Simulation summary

compound & system & functional & remark & result \\
\hline
reaction Ti(N(CH3)2)2NCl* → Ti(N(CH3)2)2N* + Cl* on N/Ti-terminated TiN(100) & - & harmonic transition-state theory on optB88-vdW//rev-vdW-DF2 & the same calculation in rev-vdW-DF2 missed its lab check on barriers & log10 kf(200 °C) in s⁻¹ 4.2; log10 kf(300 °C) in s⁻¹ 5.8; log10 kf(400 °C) in s⁻¹ 6.9; log10 of the reverse reaction rate per site in s⁻¹ at unit coverages and 300 °C 9.4 \\
H-H bond scission in adsorbed H2 to give 2 H* on Ir(111) & - & harmonic transition-state theory on r2SCAN+rVV10//rev-vdW-DF2 & the same calculation in rev-vdW-DF2 missed its lab check on barriers; a stray imaginary mode, so a lower structure may lie near; the saddle is mainly another motion than the bond's breaking & log10 kf(200 °C) in s⁻¹ 11.3; log10 kf(300 °C) in s⁻¹ 11.3; log10 kf(400 °C) in s⁻¹ 11.3; log10 of the reverse reaction rate per site in s⁻¹ at unit coverages and 300 °C 4.4; log₁₀ of the surface reaction probability per collision from the gas phase at 300 °C -0.2 \\
the reaction SiBr2* → SiBr* + Br* on Si-terminated C54-TiSi2(111) & - & harmonic transition-state theory on rev-vdW-DF2 & this method missed its lab check on barriers & log10 kf(200 °C) in s⁻¹ 7.5; log10 kf(300 °C) in s⁻¹ 8.4; log10 kf(400 °C) in s⁻¹ 9.1; log10 of the reverse reaction rate per site in s⁻¹ at unit coverages and 300 °C 8.2; log₁₀ of the surface reaction probability per collision from the gas phase at 300 °C 0.0 \\
HCOOH* → CHOH* + O* on Mo(110) with 10.7 × 10¹⁴ O atoms/cm² present beforehand & slab area 1.12 × 10⁻¹⁴ cm² per cell & harmonic transition-state theory on optB88-vdW//rev-vdW-DF2 & the same calculation in rev-vdW-DF2 missed its lab check on clean surfaces' barriers; the layer rearranges into a lower form than its reference; the layer has a lower arrangement that the search missed; the barrier may be far too high, as the path may not begin at the reactant's lowest pose; counts from the reactant's rearranged layer; the top may be too high, as its layer is in a higher form than the reactant's & log10 kf(200 °C) in s⁻¹ 0.4; log10 kf(300 °C) in s⁻¹ 2.5; log10 kf(400 °C) in s⁻¹ 4.0 \\
Al(CH3CH(CH2)CH3)(acac)* decomposition to Al(CH3CH(CH2)CH3)* + acac* over Al3Sc(111) (Al/Sc-terminated) & acac: acetylacetonate & harmonic transition-state theory on rev-vdW-DF2 & this method missed its lab check on barriers; DFT didn't follow the whole path & log10 kf(200 °C) in s⁻¹ 7.5; log10 kf(300 °C) in s⁻¹ 8.5; log10 kf(400 °C) in s⁻¹ 9.1; log10 of the reverse reaction rate per site in s⁻¹ at unit coverages and 300 °C 8.5 \\
the reaction Al(C2H5)Cl* → AlCl* + C2H5* on Al-terminated Al3Ti(110) & - & harmonic transition-state theory on rev-vdW-DF2 & this method missed its lab check on barriers & log10 kf(200 °C) in s⁻¹ 8.2; log10 kf(300 °C) in s⁻¹ 8.9; log10 kf(400 °C) in s⁻¹ 9.4; log10 of the reverse reaction rate per site in s⁻¹ at unit coverages and 300 °C 12.4 \\
*SiH2Cl → *SiHCl + *H on TaSi2(10-12) (Si-terminated) & - & harmonic transition-state theory on RPBE//rev-vdW-DF2 & further bonds break past the saddle & log10 kf(200 °C) in s⁻¹ 13.0; log10 kf(300 °C) in s⁻¹ 13.1; log10 kf(400 °C) in s⁻¹ 13.1; log10 of the reverse reaction rate per site in s⁻¹ at unit coverages and 300 °C 10.5 \\
reaction RuCp2* → Ru(cyclo[CCHCHCHCH])(Cp)* + H* on Ru(0001) precovered with 7.5 H per nm² & slab area 1.59 × 10⁻¹⁴ cm² per cell & harmonic transition-state theory on optB88-vdW//rev-vdW-DF2 & the same calculation in rev-vdW-DF2 missed its lab check on clean surfaces' barriers; may be too fast, as any rise to the separated fragments isn't counted & log10 kf(200 °C) in s⁻¹ 11.3; log10 kf(300 °C) in s⁻¹ 11.5; log10 kf(400 °C) in s⁻¹ 11.7 \\
IrF3_ad → IrF2_ad + F_ad on IrSi (011) (Si-terminated, axes b < a < c) & - & harmonic transition-state theory on rev-vdW-DF2 & this method missed its lab check on barriers; further bonds break past the saddle & log10 kf(200 °C) in s⁻¹ 11.9; log10 kf(300 °C) in s⁻¹ 12.2; log10 kf(400 °C) in s⁻¹ 12.3; log10 of the reverse reaction rate per site in s⁻¹ at unit coverages and 300 °C 2.5 \\
the reaction C2H2* → CHC* + H* on Al/Ir-terminated IrAl(110) & - & harmonic transition-state theory on RPBE//rev-vdW-DF2 & - & log10 kf(200 °C) in s⁻¹ -2.6; log10 kf(300 °C) in s⁻¹ 0.3; log10 kf(400 °C) in s⁻¹ 2.4; log10 of the reverse reaction rate per site in s⁻¹ at unit coverages and 300 °C 3.4; log₁₀ of the surface reaction probability per collision from the gas phase at 300 °C -0.1 \\
Langmuir–Hinshelwood reaction between Mo(NH)F* and H* giving Mo(NH)* and HF* on Mo/N-terminated beta-Mo2N(001) & - & harmonic transition-state theory on r2SCAN+rVV10//rev-vdW-DF2 & the same calculation in rev-vdW-DF2 missed its lab check on barriers; the barrier may be far too high, as the path may not begin at the reactant's lowest pose & log₁₀(k1/s⁻¹), forward step, per site with θ = 1 for each adsorbed reactant, T = 200 °C -18.5; log₁₀(k1/s⁻¹), forward step, per site with θ = 1 for each adsorbed reactant, T = 300 °C -12.8; log₁₀(k1/s⁻¹), forward step, per site with θ = 1 for each adsorbed reactant, T = 400 °C -8.9 \\
the reaction CH3C(O)O* + O* → CH2C(O)O* + OH* on Rh(211) & - & harmonic transition-state theory on r2SCAN+rVV10//rev-vdW-DF2 & the same calculation in rev-vdW-DF2 missed its lab check on barriers; the slab's lower magnetic state isn't used & log₁₀(k1/s⁻¹), forward step, per site with θ = 1 for each adsorbed reactant, T = 200 °C -2.6; log₁₀(k1/s⁻¹), forward step, per site with θ = 1 for each adsorbed reactant, T = 300 °C -0.1; log₁₀(k1/s⁻¹), forward step, per site with θ = 1 for each adsorbed reactant, T = 400 °C 1.7; log10 of the reverse reaction rate per site in s⁻¹ at unit coverages and 300 °C 1.3 \\